Calculated properties

## YInSi (Cmcm)
DFT-r2SCAN results
bulk elastic modulus: 71 GPa

## MnCr2TiO6 (R3)
r2SCAN+U results
bulk elastic modulus: 208 GPa

## Hf5N4 (I4/m)
DFT-r2SCAN results
bulk elastic modulus: 241 GPa

## Au2AgGa (P4/mmm)
DFT-r2SCAN results
bulk elastic modulus: 116 GPa

## antiperovskite La3AlN
r2SCAN+rVV10 results
bulk elastic modulus: 71 GPa

## Ag6GeO4(SeO4) (I41/amd)
DFT-r2SCAN results
bulk elastic modulus: 77 GPa

## GdNiAl4 (Cmcm)
DFT-r2SCAN results
bulk elastic modulus: 97 GPa

## TiVSi2As2 (P4mm)
DFT-r2SCAN results
bulk elastic modulus: 146 GPa

## Zr2AgAu (P4mm)
DFT-r2SCAN results
bulk elastic modulus: 127 GPa

## Zr2Zn3Al3 (Pmmm)
DFT-r2SCAN results
bulk elastic modulus: 111 GPa

## Ba(OH)2·H2O (Pmc21)
r2SCAN+rVV10 results
bulk elastic modulus: 43 GPa

## AsSe2 (C2/m)
r2SCAN+rVV10 results
bulk elastic modulus: 30 GPa